Computed values

| Compound | System | Method | Remark | in-plane surface stress τ in the direction of the 5.81 Å cell vector (positive in tension) [N/m] | Surface stress σ_s perpendicular to the 5.81 Å cell vector (negative if compressive) [N/m] | Magnitude of the shear component of the surface stress along the 5.81 Å axis [N/m] |
|---|---|---|---|---|---|---|
| a free-standing (100) film of 6 cation layers cut from θ (C2/m) Al2O3 | indexed on a 11.8 × 2.9 × 5.6 Å cell, 2×1 cell, with 1 × (3 O replaced by 2 N) on each face per 33 Å² cell | r2SCAN+rVV10 | not checked against measurements | 0.41 | 6.52 | 0.00 |